Calculated properties

amorphous HfO2 with 6.7 OH per nm², Hf atom (bonded to 4 I, and to 2 O of the surface) of intact adsorbed HfI4, coverage 0.84 per nm² by r2SCAN on r2SCAN+rVV10 geometries (remark: one small patch, and a learned potential made the glass) → atoms-in-molecules (AIM) charge on Hf in the ground state 2.27 e, Bader atomic charge q(Hf) in the core-hole final state, hole charge counted 2.11 e, adsorbate Bader electron gain in the core-hole state (overstates charge transfer) 0.25